{"compound": "Fe-Co-Pd compound Fe2CoPd5", "space_group": "P4/mmm", "system": "under biaxial strain of +1.5% in the (100) plane, other dimensions fixed", "method": "WC", "theoretical energy band gap [eV]": 0.00}
{"compound": "SnGe2Si3N8", "space_group": "Pm", "system": "+2% uniaxial strain along [010], other dimensions held", "method": "GGA-PBEsol", "theoretical energy band gap [eV]": 2.19}
{"compound": "MgSn2O3", "space_group": "P4mm", "method": "HSE06@PBE", "theoretical energy band gap [eV]": 1.91}
{"compound": "Cd2SSe", "space_group": "P3m1", "system": "+3% uniaxial strain parallel to [0001]", "method": "HSE", "theoretical energy band gap [eV]": 1.21}
{"compound": "TiSiO4", "space_group": "C2", "system": "biaxially strained by +1.5% in the (001) plane", "method": "DFT-LDA", "theoretical energy band gap [eV]": 3.60}
{"compound": "calcium zinc phosphide (CaZn2P2)", "space_group": "P-3m1", "system": "biaxially strained by -1% in the (0001) plane", "method": "PBEsol+D3(BJ)", "theoretical energy band gap [eV]": 0.69}
{"compound": "SnSiO4", "space_group": "C2", "system": "biaxially strained by +2.4% in the (010) plane", "method": "GW (G0W0 from PBE)", "theoretical energy band gap [eV]": 4.72}
{"compound": "PbSO4", "space_group": "Pmn21", "method": "HSE06@PBE", "theoretical energy band gap [eV]": 5.44}
{"compound": "As8Se3S", "space_group": "P3m1", "method": "PBE+D3(BJ)", "theoretical energy band gap [eV]": 0.00}
{"compound": "NbMoN2Br2", "space_group": "P-6m2", "method": "LDA (VWN)", "theoretical energy band gap [eV]": 0.00}
{"compound": "Li2SbNbO6", "space_group": "R-3", "system": "-2% uniaxial strain along [11-20]", "method": "GGA-PBEsol", "theoretical energy band gap [eV]": 2.86}
{"compound": "thallium magnesium zinc hydride (Tl2MgZnH6)", "space_group": "Fm-3m", "method": "HSEsol", "remark": "doubtful: the step to a band edge, which was taken from another method's bands, may not hold here", "theoretical energy band gap [eV]": 1.47}
{"compound": "AuInSeTe", "space_group": "P3m1", "method": "TPSS", "theoretical energy band gap [eV]": 0.00}
{"compound": "InAl2P2As", "space_group": "P3m1", "method": "GW (G0W0 from PBE)", "theoretical energy band gap [eV]": 1.93}
{"compound": "CaCl2-type CaBr2", "space_group": "Pnnm", "method": "B3LYP", "theoretical energy band gap [eV]": 6.28}
{"compound": "In3P2As", "space_group": "Cm", "system": "ordered Cm structure with 50% unlike-atom pairs", "method": "PBEsol+D3", "theoretical energy band gap [eV]": 0.38}
{"compound": "yttrium aluminum gallium nitride (Y6AlGaN8)", "space_group": "C2/m", "system": "in the Y6ScGaN8 lattice", "method": "DFT-LDA", "theoretical energy band gap [eV]": 0.47}
{"compound": "SrPbTi2O6", "space_group": "I4mm", "method": "GGA-PBE", "theoretical energy band gap [eV]": 2.09, "experiment": "Pb0.5Sr0.5TiO3 (alloy): optical gap = 3.55 eV (film)"}
{"compound": "barium strontium zirconium oxide (BaSrZr2O6)", "space_group": "Amm2", "system": "biaxially strained by +3% in the (010) plane", "method": "GGA-PBE", "theoretical energy band gap [eV]": 2.99}
{"compound": "γ-Ge3N4", "method": "HSE", "theoretical energy band gap [eV]": 3.19}
{"compound": "W2MoS4Se2", "system": "free-standing 2D crystal", "method": "GFN1-xTB (tight binding)", "theoretical energy band gap [eV]": 1.82}
{"compound": "zinc tin oxide (Zn2SnO4)", "space_group": "Pbam", "system": "under biaxial strain of +1% in the (001) plane, other dimensions fixed", "method": "PBE+D3(BJ)", "theoretical energy band gap [eV]": 1.28}
{"compound": "Ga2AlBN4", "space_group": "Pmm2", "method": "HSE06@PBE", "theoretical energy band gap [eV]": 3.44}
{"compound": "Li2PdO2", "space_group": "Immm", "method": "PBEsol+U", "theoretical energy band gap [eV]": 1.13}
{"compound": "Ge5SiN8", "space_group": "I-4", "system": "+2.4% biaxial strain in the (001) plane", "method": "PBE0@PBE", "theoretical energy band gap [eV]": 4.10}
{"compound": "tin carbide (SnC)", "space_group": "P63mc", "method": "HSE06@PBE", "theoretical energy band gap [eV]": 1.58}
{"compound": "Au2PdIn", "space_group": "P4/mmm", "system": "-2% biaxial strain in the (001) plane", "method": "PW91", "theoretical energy band gap [eV]": 0.00}
{"compound": "niobium tungsten germanide (NbWGe2)", "space_group": "Pmmm", "system": "external pressure of 3 GPa", "method": "WC", "theoretical energy band gap [eV]": 0.00}
{"compound": "calcium manganese oxide (CaMn4O8)", "space_group": "R-3m", "system": "under biaxial strain of +1% in the (0001) plane, other dimensions fixed", "method": "PW91", "theoretical energy band gap [eV]": 0.00}
{"compound": "YTaBr7Cl", "space_group": "P1", "method": "HSE", "theoretical energy band gap [eV]": 2.37}
{"compound": "Cu-Ga-Pb compound Cu6GaPb", "space_group": "Pmm2", "system": "-1% uniaxial strain parallel to [100]", "method": "GGA-PBEsol", "theoretical energy band gap [eV]": 0.00}
{"compound": "zirconium oxide (ZrO2)", "space_group": "P42/nmc", "system": "external pressure of 6 GPa", "method": "HSE06@PBE", "theoretical energy band gap [eV]": 6.09, "experiment": "ZrO2 (tetragonal, P42/nmc) at ambient pressure: band gap = 5.8 eV"}